Relaxed structures from a DFT study of these cases:
- RuO4 adsorbed on a full inhibitor layer of octylphosphonic acid (bound by OctPO3H2 → PC8H18O3* + ½ H2; 5.4 per nm²) on bare Cu(111)
- the reaction [C8H17O3P]H* + RuO4 → [C8H17O3P]ORuO2(OH)* at a full inhibitor layer of octylphosphonic acid (bound by OctPO3H2 → PC8H18O3* + ½ H2; 5.4 per nm²) on bare Cu(111)
- the reaction RuO4 → RuO3* + O* at a full inhibitor layer of octylphosphonic acid (bound by OctPO3H2 → PC8H18O3* + ½ H2; 5.4 per nm²) on bare Cu(111)
- RuO4 adsorbed on a full inhibitor layer of octylphosphonic acid (bound by OctPO3H2 → PC8H18O3* + ½ H2; 5.4 per nm²), less one molecule per cell, on bare Cu(111)
- the reaction [C8H17O3P]H* + RuO4 → [C8H17O3P]RuO3(OH)* at a full inhibitor layer of octylphosphonic acid (bound by OctPO3H2 → PC8H18O3* + ½ H2; 5.4 per nm²), less one molecule per cell, on bare Cu(111)
- the reaction RuO4 → RuO4* (between the inhibitors) at a full inhibitor layer of octylphosphonic acid (bound by OctPO3H2 → PC8H18O3* + ½ H2; 5.4 per nm²), less one molecule per cell, on bare Cu(111)

They can include metastable forms and reference structures, such as a clean host or a free molecule. Learned potentials proposed many of the starting structures, and made any amorphous part.

A slab (C64Cu108H144O28P8Ru), relaxed in r2SCAN+rVV10 with the first 54 atoms held:
353
Lattice="13.0813 0 0 -6.5407 11.3288 0 0 0 35" pbc="T T F"
Cu 2.907 0 6
Cu 7.267 0 6
Cu 11.628 0 6
Cu 0.727 1.259 6
Cu 5.087 1.259 6
Cu 9.448 1.259 6
Cu -1.454 2.518 6
Cu 2.907 2.518 6
Cu 7.267 2.518 6
Cu 0.727 3.776 6
Cu 5.087 3.776 6
Cu 9.448 3.776 6
Cu -1.454 5.035 6
Cu 2.907 5.035 6
Cu 7.267 5.035 6
Cu -3.634 6.294 6
Cu 0.727 6.294 6
Cu 5.087 6.294 6
Cu -1.454 7.553 6
Cu 2.907 7.553 6
Cu 7.267 7.553 6
Cu -3.634 8.811 6
Cu 0.727 8.811 6
Cu 5.087 8.811 6
Cu -5.814 10.07 6
Cu -1.453 10.07 6
Cu 2.907 10.07 6
Cu 1.454 0 8.055
Cu 5.814 0 8.055
Cu 10.174 0 8.055
Cu -0.727 1.259 8.055
Cu 3.634 1.259 8.055
Cu 7.994 1.259 8.055
Cu 1.454 2.518 8.055
Cu 5.814 2.518 8.055
Cu 10.174 2.518 8.055
Cu -0.727 3.776 8.055
Cu 3.634 3.776 8.055
Cu 7.994 3.776 8.055
Cu -2.907 5.035 8.055
Cu 1.454 5.035 8.055
Cu 5.814 5.035 8.055
Cu -0.727 6.294 8.055
Cu 3.634 6.294 8.055
Cu 7.994 6.294 8.055
Cu -2.907 7.553 8.055
Cu 1.454 7.553 8.055
Cu 5.814 7.553 8.055
Cu -5.087 8.811 8.055
Cu -0.727 8.811 8.055
Cu 3.634 8.811 8.055
Cu -2.907 10.07 8.055
Cu 1.454 10.07 8.055
Cu 5.814 10.07 8.055
Cu 2.178 1.253 10.1
Cu 6.525 1.257 10.149
Cu -0.032 2.514 10.1
Cu 4.345 2.507 10.07
Cu 6.561 3.753 10.098
Cu 10.908 3.761 10.147
Cu 0.001 5.001 10.135
Cu 4.351 5.033 10.086
Cu 8.719 5.01 10.059
Cu -2.175 6.258 10.097
Cu 2.183 6.258 10.08
Cu 6.556 6.282 10.123
Cu -0.017 7.538 10.075
Cu 4.367 7.526 10.089
Cu 8.711 7.54 10.089
Cu -2.193 8.793 10.055
Cu 2.163 8.797 10.096
Cu 6.53 8.784 10.139
Cu -0.008 10.046 10.097
Cu -4.396 10.068 10.135
Cu 4.35 10.063 10.097
Cu -2.217 11.326 10.109
Cu 2.153 11.316 10.123
Cu 6.517 11.311 10.09
Cu 10.876 1.236 10.17
Cu 8.711 2.476 10.163
Cu 2.172 3.755 10.151
Cu 0.711 1.264 12.033
Cu 5.102 3.774 12.014
Cu 0.757 6.276 12.049
Cu 9.455 6.264 12.049
Cu 5.042 1.245 12.127
Cu 9.472 3.751 12.097
Cu 7.285 5.023 12.109
Cu 5.132 6.281 12.128
Cu 2.913 7.522 12.056
Cu -1.498 7.556 12.077
Cu -3.633 8.828 12.071
Cu 0.684 8.797 12.14
Cu 5.024 8.754 12.111
Cu 2.886 10.037 12.104
Cu -1.509 10.063 12.051
Cu 0.628 11.279 12.134
Cu 9.379 1.191 12.242
Cu 2.923 2.514 12.155
Cu 11.585 2.49 12.199
Cu 0.724 3.743 12.197
Cu 2.929 5.021 12.171
Cu -1.416 5.071 12.229
Cu 7.317 7.559 12.197
Cu 7.207 10.051 12.176
Cu -3.732 11.307 12.209
Cu 5.084 11.317 12.163
Cu 7.225 2.509 12.263
O 8.78 4.786 13.72
O 4.222 1.943 13.848
O 0.84 7.51 13.752
O -2.833 8.687 13.909
O 6.047 10.484 13.889
O 9.192 0.484 14.132
O 0.803 3.3 14.123
O 5.408 6.102 14.058
O 4.029 9.021 14.109
O 0.238 11.057 14.103
O 11.531 2.364 14.199
O 3.092 5.06 14.164
O -1.112 5.978 14.226
O 7.949 7.642 14.165
O 2.384 0.279 14.255
O 7.13 3.003 14.317
P 0.089 6.723 14.845
H 2.703 9.338 14.844
H -1.06 11.17 14.824
H 1.012 0.815 14.946
P 3.589 0.992 14.885
H 10.197 2.715 14.872
H 5.696 3.601 14.93
P 8.266 3.88 14.865
H 1.819 5.363 14.922
P 4.388 5.384 14.925
H -2.395 6.364 14.929
P -3.82 8.024 14.872
H 6.745 8.056 14.929
P 5.215 9.641 14.878
P 1.531 11.169 14.934
P -0.248 2.615 14.982
O 1.955 9.728 15.394
O -1.903 11.277 15.385
O 0.341 1.269 15.533
O 9.444 3.054 15.46
O 5.023 4.07 15.497
O 1.088 5.743 15.518
O -3.151 6.751 15.483
O 6.069 8.519 15.532
H -1.15 8.473 15.876
H 10.601 0.041 16.033
H 7.006 5.558 15.957
H -4.851 9.823 15.997
H 2.442 2.669 16.095
H 3.3 7.107 16.085
H 7.021 1.498 16.205
H -1.294 4.331 16.188
C -0.382 7.771 16.214
C 7.766 4.845 16.284
C -4.159 9.037 16.309
C 4.76 10.587 16.329
C 3.173 1.904 16.369
C 3.982 6.31 16.399
H 0.514 8.363 16.418
C 7.691 0.678 16.473
C -0.648 3.501 16.487
H 8.653 5.427 16.534
H 4.092 2.44 16.614
H -3.216 9.534 16.558
H 5.686 11.102 16.596
H 4.902 6.805 16.721
H 8.616 1.143 16.826
H 0.28 3.949 16.853
H 10.926 2.107 17.197
H 2.533 4.898 17.187
H -1.681 6.38 17.249
H 7.518 7.656 17.212
H -0.358 10.628 17.203
H 6.459 3.417 17.261
H 3.345 9.241 17.282
H 1.805 0.543 17.357
C 7.314 4.049 17.507
C 3.377 5.495 17.542
C -0.808 6.998 17.465
C -4.701 8.257 17.509
C 4.267 9.772 17.528
C 2.724 1.089 17.579
C -1.313 2.68 17.594
C 0.53 11.145 17.575
H 3.491 0.343 17.82
H 8.122 3.385 17.832
H -0.004 6.318 17.761
H 5.014 9.013 17.78
H 4.122 4.788 17.92
H -3.937 7.555 17.859
H 1.242 10.372 17.883
H -0.596 1.955 17.993
H 10.561 4.316 18.276
H 6.207 5.72 18.283
H 2.191 7.135 18.268
H -1.866 8.677 18.308
H 7.238 9.906 18.286
H 9.861 0.13 18.477
H 5.953 1.428 18.458
H 1.759 2.759 18.543
C 6.93 4.98 18.649
C -1.137 7.921 18.63
C -1.809 3.598 18.706
C 2.911 6.407 18.668
C -5.108 9.177 18.652
C 4.029 10.664 18.74
C 6.691 0.679 18.774
C 2.499 1.988 18.793
H -0.238 8.478 18.923
H 3.429 2.527 19.021
H 7.81 5.555 18.963
H 3.764 6.999 19.026
H -4.238 9.762 18.975
H 4.963 11.177 19.005
H 7.572 1.249 19.101
H -0.969 4.196 19.082
H 9.763 2.283 19.494
H 5.466 3.67 19.523
H 1.383 5.136 19.503
H -2.584 6.605 19.524
H 6.487 7.892 19.532
H 2.573 9.391 19.684
H -1.319 10.703 19.654
H 1.09 0.718 19.805
C 6.34 4.252 19.846
C 2.286 5.666 19.841
C -1.69 7.166 19.83
C 7.394 8.426 19.843
C 10.609 2.874 19.868
C 2.041 1.221 20.024
C 3.503 9.909 19.953
C -0.404 11.227 19.956
H 2.762 0.42 20.237
H 7.064 3.52 20.225
H 2.975 4.888 20.193
H -0.962 6.41 20.152
H 8.104 7.651 20.162
H 4.214 9.121 20.231
H 0.312 10.446 20.245
H 11.312 2.151 20.303
H 9.441 4.563 20.507
H 5.224 5.937 20.592
H 1.253 7.378 20.64
H -2.738 8.844 20.672
H 6.383 10.118 20.714
H 9.097 0.284 20.86
H 5.13 1.564 20.878
C 10.122 3.825 20.954
C 5.937 5.192 20.972
C 1.938 6.595 20.995
C -2.035 8.068 21.005
C 7.08 9.329 21.027
H 1.181 2.901 21.075
C 5.845 0.78 21.162
C 3.251 10.814 21.151
C 1.884 2.081 21.272
H -2.107 4.399 21.34
H 6.818 5.762 21.291
H 2.848 7.121 21.313
H -1.132 8.601 21.325
H -5.085 9.847 21.333
H 4.185 11.321 21.427
H 6.764 1.306 21.452
H 2.846 2.556 21.503
H 8.571 2.554 21.736
H 4.393 3.998 21.88
H 0.388 5.398 21.906
H -3.543 6.802 21.877
H 5.559 8.101 21.936
C 9.423 3.134 22.115
H 1.751 9.593 22.091
H -2.184 10.866 22.095
C 5.334 4.481 22.174
C 1.323 5.897 22.2
C -2.632 7.328 22.193
C 6.498 8.59 22.225
H 0.402 0.901 22.291
C 5.305 0.018 22.364
C 2.693 10.086 22.365
C 1.414 1.282 22.481
H 6.001 3.669 22.487
H 1.993 5.098 22.542
H -1.937 6.546 22.523
H 7.179 7.78 22.515
H 2.052 0.394 22.591
H 10.106 2.409 22.573
H -0.546 10.531 22.618
H 8.26 4.837 22.733
H 3.378 9.279 22.656
H 4.444 6.241 23.024
H 0.411 7.674 22.991
H -3.621 9.045 23.015
H 5.605 10.325 23.122
H 8.33 0.493 23.245
C 8.941 4.105 23.185
H 4.457 1.748 23.307
C 5.082 5.411 23.353
C 1.048 6.856 23.351
C -2.953 8.246 23.363
C 6.258 9.497 23.424
C 5.098 0.903 23.584
H 9.796 4.678 23.555
C 2.452 11.006 23.555
H 0.829 2.971 23.68
H 6.033 5.865 23.653
H 1.992 7.325 23.655
H -2.033 8.746 23.685
H 7.208 9.959 23.711
H 9.939 0.154 23.843
C 1.426 2.059 23.79
H 6.061 1.337 23.873
H 2.451 2.381 24.001
H 7.333 2.917 24.017
C 8.245 3.417 24.349
H 3.46 4.32 24.29
H -0.57 5.756 24.27
H 8.576 7.018 24.257
H 4.698 8.325 24.377
O -1.446 3.344 24.527
C 4.442 4.722 24.548
C 0.394 6.188 24.55
C -3.583 7.531 24.548
H 0.902 9.819 24.5
H -2.995 11.037 24.509
C 5.657 8.786 24.627
C 4.499 0.17 24.775
H -0.143 0.962 24.812
H 8.883 2.649 24.796
C 1.854 10.291 24.758
H 5.058 3.89 24.899
H 1.015 5.378 24.94
C 0.902 1.244 24.965
H -2.911 6.776 24.962
H 6.317 7.993 24.987
H 1.475 0.324 25.094
H 7.974 4.125 25.134
H 2.521 9.506 25.122
H -1.377 10.705 25.124
H 4.307 5.412 25.383
H 0.222 6.895 25.364
H -3.829 8.229 25.351
H 5.489 9.48 25.453
H 4.32 0.847 25.612
H 1.674 10.982 25.584
H 0.968 1.804 25.899
Ru -1.669 3.503 26.203
O -2.738 4.784 26.496
O 10.771 2.064 26.82
O -0.185 3.836 26.944

A slab (C64Cu108H144O28P8Ru), relaxed in r2SCAN+rVV10 with the first 54 atoms held:
353
Lattice="13.0813 0 0 -6.5407 11.3288 0 0 0 35" pbc="T T F"
Cu 2.907 0 6
Cu 7.267 0 6
Cu 11.628 0 6
Cu 0.727 1.259 6
Cu 5.087 1.259 6
Cu 9.448 1.259 6
Cu -1.454 2.518 6
Cu 2.907 2.518 6
Cu 7.267 2.518 6
Cu 0.727 3.776 6
Cu 5.087 3.776 6
Cu 9.448 3.776 6
Cu -1.454 5.035 6
Cu 2.907 5.035 6
Cu 7.267 5.035 6
Cu -3.634 6.294 6
Cu 0.727 6.294 6
Cu 5.087 6.294 6
Cu -1.454 7.553 6
Cu 2.907 7.553 6
Cu 7.267 7.553 6
Cu -3.634 8.811 6
Cu 0.727 8.811 6
Cu 5.087 8.811 6
Cu -5.814 10.07 6
Cu -1.453 10.07 6
Cu 2.907 10.07 6
Cu 1.454 0 8.055
Cu 5.814 0 8.055
Cu 10.174 0 8.055
Cu -0.727 1.259 8.055
Cu 3.634 1.259 8.055
Cu 7.994 1.259 8.055
Cu 1.454 2.518 8.055
Cu 5.814 2.518 8.055
Cu 10.174 2.518 8.055
Cu -0.727 3.776 8.055
Cu 3.634 3.776 8.055
Cu 7.994 3.776 8.055
Cu -2.907 5.035 8.055
Cu 1.454 5.035 8.055
Cu 5.814 5.035 8.055
Cu -0.727 6.294 8.055
Cu 3.634 6.294 8.055
Cu 7.994 6.294 8.055
Cu -2.907 7.553 8.055
Cu 1.454 7.553 8.055
Cu 5.814 7.553 8.055
Cu -5.087 8.811 8.055
Cu -0.727 8.811 8.055
Cu 3.634 8.811 8.055
Cu -2.907 10.07 8.055
Cu 1.454 10.07 8.055
Cu 5.814 10.07 8.055
Cu 2.177 1.251 10.099
Cu -0.033 2.513 10.099
Cu 4.345 2.506 10.07
Cu 2.172 3.755 10.148
Cu 6.561 3.752 10.099
Cu 10.906 3.76 10.146
Cu 0 5.002 10.133
Cu 4.35 5.033 10.085
Cu 8.718 5.009 10.061
Cu -2.177 6.258 10.098
Cu 2.182 6.258 10.081
Cu 6.555 6.282 10.123
Cu -0.017 7.538 10.075
Cu 4.366 7.526 10.091
Cu 8.71 7.54 10.091
Cu -2.194 8.793 10.056
Cu 2.162 8.796 10.096
Cu 6.528 8.783 10.142
Cu -0.008 10.045 10.099
Cu -4.397 10.066 10.136
Cu 4.349 10.061 10.098
Cu -2.218 11.324 10.108
Cu 2.152 11.316 10.124
Cu 6.516 11.309 10.091
Cu 10.874 1.234 10.17
Cu 6.525 1.256 10.15
Cu 8.711 2.476 10.165
Cu 0.709 1.263 12.032
Cu 5.101 3.773 12.014
Cu 0.756 6.275 12.05
Cu 5.043 1.244 12.126
Cu 9.47 3.751 12.098
Cu 7.285 5.022 12.11
Cu 5.131 6.281 12.125
Cu 9.454 6.263 12.051
Cu 2.912 7.522 12.058
Cu -1.498 7.554 12.077
Cu -3.632 8.826 12.074
Cu 0.683 8.795 12.143
Cu 5.02 8.755 12.117
Cu 2.883 10.036 12.101
Cu -1.509 10.062 12.052
Cu 0.628 11.278 12.14
Cu 9.377 1.188 12.248
Cu 2.921 2.513 12.15
Cu 11.582 2.488 12.194
Cu 0.723 3.742 12.191
Cu 2.928 5.021 12.169
Cu -1.417 5.07 12.226
Cu 7.317 7.559 12.2
Cu 7.206 10.05 12.179
Cu -3.733 11.306 12.207
Cu 5.082 11.314 12.165
Cu 7.225 2.508 12.264
O 8.784 4.786 13.722
O 4.228 1.942 13.843
O 0.846 7.513 13.756
O -2.833 8.693 13.914
O 6.05 10.476 13.892
O 9.187 0.49 14.143
O 0.799 3.303 14.114
O 5.412 6.097 14.052
O 4.032 9.015 14.12
O 0.24 11.045 14.109
O 2.388 0.279 14.249
O 11.526 2.365 14.19
O 3.095 5.054 14.16
O -1.109 5.982 14.224
O 7.954 7.641 14.17
O 7.128 3.007 14.32
P 0.093 6.723 14.846
H -1.06 11.166 14.827
H 1.012 0.817 14.935
P 3.591 0.994 14.879
H 10.189 2.712 14.873
H 5.701 3.601 14.932
P 8.265 3.883 14.868
H 1.821 5.359 14.916
P 4.39 5.381 14.92
H -2.389 6.367 14.93
P -3.816 8.025 14.878
H 6.754 8.052 14.934
H 2.708 9.341 14.856
P 5.221 9.634 14.883
P 1.529 11.167 14.944
P -0.252 2.616 14.971
O 1.962 9.731 15.409
O -1.902 11.281 15.388
O 0.336 1.269 15.519
O 9.441 3.054 15.464
O 5.025 4.071 15.498
O 1.091 5.738 15.514
O -3.143 6.754 15.487
O 6.077 8.513 15.537
H -1.145 8.467 15.889
H 10.604 0.03 16.042
H 7.009 5.565 15.957
H -4.85 9.82 16.01
H 2.441 2.68 16.061
H 3.298 7.109 16.069
H 7.008 1.497 16.204
H -1.308 4.325 16.177
C -0.375 7.765 16.221
C 7.767 4.851 16.286
C -4.152 9.037 16.318
C 4.769 10.58 16.337
C 3.164 1.913 16.352
C 3.98 6.315 16.388
H 0.521 8.357 16.424
C 7.676 0.679 16.481
C -0.656 3.5 16.475
H 8.655 5.432 16.534
H 4.08 2.446 16.612
H -3.21 9.538 16.56
H 5.693 11.099 16.602
H 4.898 6.812 16.711
H 8.598 1.146 16.84
H 0.268 3.954 16.842
H 10.926 2.096 17.177
H 2.535 4.9 17.179
H 7.528 7.663 17.238
H -0.364 10.608 17.194
H 1.794 0.526 17.305
H 6.461 3.423 17.264
H -1.67 6.369 17.255
H 3.367 9.216 17.283
C 7.313 4.059 17.51
C 3.375 5.503 17.533
C -0.796 6.987 17.471
C -4.683 8.258 17.525
C 4.28 9.76 17.534
C 2.683 1.108 17.557
C -1.316 2.671 17.577
C 0.504 11.149 17.581
H 8.122 3.398 17.841
H 0.009 6.304 17.759
H 5.036 9.011 17.791
H 3.461 0.394 17.853
H 4.122 4.802 17.917
H -3.918 7.552 17.864
H 1.223 10.395 17.919
H -0.596 1.946 17.972
H 10.546 4.293 18.27
H 6.198 5.731 18.275
H 2.178 7.138 18.25
H -1.859 8.652 18.333
H 7.269 9.908 18.319
H 5.874 1.426 18.398
H 1.63 2.782 18.405
H 9.843 0.104 18.471
C 6.92 4.992 18.648
C -1.119 7.901 18.644
C 2.364 2.031 18.728
C -1.816 3.578 18.694
C 2.903 6.418 18.654
C -5.071 9.179 18.674
C 4.02 10.649 18.744
C 6.612 0.694 18.755
H -0.222 8.465 18.931
H 3.266 2.596 19.002
H 7.797 5.57 18.967
H 3.752 7.018 19.007
H -4.197 9.767 18.983
H 4.944 11.175 19.018
H 7.471 1.284 19.103
H -0.98 4.182 19.072
H 9.78 2.23 19.471
H 5.461 3.668 19.509
H 1.385 5.142 19.497
H -2.545 6.567 19.545
H 6.545 7.884 19.573
H -1.393 10.685 19.596
H 0.932 0.733 19.67
H 2.579 9.341 19.664
C 6.322 4.265 19.841
C 2.287 5.676 19.829
C -1.653 7.133 19.846
C 1.832 1.297 19.948
C 10.612 2.839 19.851
C 7.448 8.431 19.875
C 3.488 9.887 19.95
C -0.517 11.255 19.93
H 7.05 3.544 20.234
H 2.982 4.9 20.174
H -0.915 6.381 20.152
H 8.169 7.667 20.197
H 2.568 0.547 20.269
H 11.328 2.13 20.288
H 4.215 9.121 20.25
H 0.211 10.513 20.285
H 9.394 4.492 20.484
H 5.168 5.932 20.568
H 4.893 1.574 20.732
H 1.243 7.37 20.652
H -2.716 8.785 20.719
H 6.413 10.113 20.733
H 9.009 0.237 20.819
H 0.771 2.963 20.815
C 10.097 3.776 20.934
C 5.89 5.202 20.958
C 1.945 6.596 20.991
C -1.993 8.019 21.034
C 5.624 0.835 21.086
C 1.515 2.214 21.12
C 7.123 9.34 21.053
C 3.18 10.792 21.135
H -2.152 4.378 21.319
H 6.756 5.789 21.287
H 2.853 7.133 21.296
H -1.096 8.568 21.346
H 10.632 0.002 21.429
H 6.5 1.414 21.409
H 2.417 2.782 21.386
H -5.05 9.878 21.354
H 8.613 2.421 21.707
H 4.366 3.966 21.849
H 0.429 5.371 21.919
H -3.462 6.712 21.912
H 5.633 8.08 21.967
H 1.701 9.524 22.047
H -2.37 10.842 21.972
H 0.069 0.963 22.112
C 9.417 3.064 22.093
C 5.288 4.479 22.154
C 1.363 5.879 22.201
C -2.559 7.254 22.222
C 5.048 0.094 22.285
C 1.017 1.464 22.347
C 6.554 8.603 22.258
C 2.615 10.057 22.341
H 5.973 3.688 22.479
H 2.049 5.084 22.518
H -1.842 6.483 22.534
H 1.727 0.66 22.584
H 10.134 2.39 22.579
H 7.257 7.82 22.571
H -0.76 10.688 22.645
H 8.126 4.691 22.652
H 3.323 9.281 22.663
H 4.308 6.194 23.001
H 0.424 7.617 23.043
H 3.92 1.746 23.066
C 8.849 4.02 23.132
H -3.591 8.923 23.091
H 5.574 10.311 23.116
H 8.152 0.431 23.175
C 4.994 5.403 23.328
C 4.658 1.02 23.428
H 0.113 3.136 23.365
C 1.1 6.817 23.372
C -2.886 8.146 23.411
C 6.265 9.522 23.438
H 9.657 4.656 23.501
C 2.304 10.981 23.512
C 0.842 2.345 23.576
H 5.921 5.912 23.618
H 2.038 7.314 23.646
H 5.533 1.608 23.727
H -1.978 8.677 23.721
H 7.189 10.035 23.725
H 9.761 0.176 23.81
H 1.792 2.854 23.778
H 7.323 2.728 23.978
C 8.192 3.306 24.303
H 3.478 4.175 24.277
H -0.434 5.63 24.334
H 8.692 6.872 24.324
H 4.752 8.293 24.395
H -3.314 11.022 24.378
C 4.411 4.682 24.534
H 0.783 9.751 24.452
C 4.106 0.287 24.642
C 0.511 6.115 24.585
C -3.462 7.385 24.596
C 5.687 8.8 24.647
H -0.586 1.142 24.686
C 1.715 10.258 24.715
C 0.413 1.569 24.813
H 8.884 2.603 24.772
H 5.103 3.925 24.911
H 1.103 0.747 25.017
H 1.184 5.339 24.96
H -2.764 6.624 24.953
H 6.38 8.043 25.022
O -1.823 3.791 25.065
H 7.856 4.01 25.069
H 2.405 9.5 25.096
H -1.691 10.931 25.057
H 3.815 0.983 25.431
H 4.197 5.375 25.351
H 0.323 6.815 25.402
H -3.681 8.05 25.434
H 5.48 9.496 25.463
H 1.502 10.952 25.53
H 0.395 2.209 25.695
Ru -2.098 3.77 26.74
O 10.209 2.325 27.159
O 10.006 5.087 27.156
O -0.615 3.882 27.546
